Simulation summary

Task: estimate the optB88-vdW//rev-vdW-DF2 result for CH$_2$CHCH(ads) → C$_2$H$_2$(ads) + CH$_2$(ads) on IrSi(011) with Si termination, axes b < a < c (remark: the same calculation in rev-vdW-DF2 missed its lab check).
Answer: activation barrier from the adsorbed reactant 1.57 eV

Task: estimate the optB88-vdW//rev-vdW-DF2 result for *SiFCH$_3$ → *CH$_3$ + *SiF on the Si-terminated (112) facet of tetragonal-phase WSi$_2$ (remark: the same calculation in rev-vdW-DF2 missed its lab check).
Answer: activation barrier from the adsorbed reactant 1.33 eV

Q: What does r²SCAN+rVV10//rev-vdW-DF2 give for Al(C$_2$H$_5$)$_2$Cl(a) → Al(C$_2$H$_5$)$_2$(a) + Cl(a) on the Al-terminated (100) face of RuAl (remark: the same calculation in rev-vdW-DF2 missed its lab check; the saddle has no imaginary mode on a rigid slab; the top lies below the separated reactants or products)?
A: The activation barrier from the adsorbed reactant is 0.65 eV and the energy of the transition state relative to the gas-phase reactant is -1.47 eV.

Task: estimate the r²SCAN+rVV10//rev-vdW-DF2 result for H loss from adsorbed cyclopentadienyl to give cyclo[CCHCHCHCH]* and H* on Rh(211) (remark: the same calculation in rev-vdW-DF2 missed its lab check; the slab's lower magnetic state isn't used).
Answer: activation barrier from the adsorbed reactant 0.64 eV

Task: estimate the r²SCAN+rVV10//rev-vdW-DF2 result for the reaction CH3CH* → CH3* + CH* on Si-terminated Mo3Si(110) (remark: the same calculation in rev-vdW-DF2 missed its lab check).
Answer: activation barrier from the adsorbed reactant 1.40 eV

Task: estimate the RPBE//rev-vdW-DF2 result for the elementary step NiO(CH$_2$CHCH$_2$)* + * → Ni(CH$_2$CHCH$_2$)* + O* on Ni(111) (remark: the saddle has no imaginary mode on a rigid slab).
Answer: activation barrier from the adsorbed reactant 0.41 eV

Task: estimate the rev-vdW-DF2 result for the elementary step CH$_3$CHOH* + * → CH$_2$CHOH* + H* on Cu(111) (remark: this method missed its lab check).
Answer: activation barrier from the adsorbed reactant 0.81 eV

Task: estimate the optB88-vdW//rev-vdW-DF2 result for the reaction CH3C(O)NC* → CH3CO* + CN* on Ir(111) (remark: the same calculation in rev-vdW-DF2 missed its lab check).
Answer: activation barrier from the adsorbed reactant 1.10 eV

Q: What does RPBE//rev-vdW-DF2 give for CH$_3$C(CH)O(ads) → CH$_3$CO(ads) + CH(ads) on Ru(0001)?
A: The activation barrier from the adsorbed reactant is 0.60 eV.

Q: What does RPBE//rev-vdW-DF2 give for the elementary step CH$_3$C(O)O* + * → CH$_2$C(O)O* + H* on Mo(321)?
A: The activation barrier from the adsorbed reactant is 1.50 eV.

Task: estimate the RPBE//rev-vdW-DF2 result for the elementary step SiCl$_2$OC(CH$_3$)(CHC(CH$_3$)(O))* → SiClOC(CH$_3$)(CHC(CH$_3$)(O))* + Cl* over the Si-terminated CoSi$_2$(111) slab.
Answer: activation barrier from the adsorbed reactant 0.11 eV

Q: What does optB88-vdW//rev-vdW-DF2 give for *CHNH$_2$ → *NH$_2$ + *CH on the Si-terminated (111) facet of C54-TiSi$_2$ (remark: the same calculation in rev-vdW-DF2 missed its lab check)?
A: The activation barrier from the adsorbed reactant is 1.01 eV.